monoclinic hafnium(IV) oxide [P21/c], complex of an Y atom occupying a Hf lattice site and an interstitial H atom, global-minimum configuration found for each charge state
functional: r²SCAN
remark: not checked against measurements
relaxation volume of the defect with charge 0: 7.0 Å3
slope of the defect formation energy versus biaxial strain in the (001) plane (tensile positive) for charge state 0: -169 meV/%
dE_f/dε (uniaxial stress ∥ [100], tensile ε > 0, q = 0): -49 meV/%

Pt(MeCp)Me3 adsorbed on bare β-Si3N4(0001), coverage 0.67 per nm², intact
functional: r²SCAN+rVV10
remark: partly dissociated, with a bond stretched by over 18%; the surface is metastable, as it has a lower form; at best metastable, as a reacted form is lower in r2SCAN+rVV10
adsorption-induced deformation energy of the surface: 0.85 eV
adsorbate distortion energy: 2.69 eV
interaction energy of the deformed adsorbate and surface: -5.95 eV
E_c^nl contribution to E_ads: -0.70 eV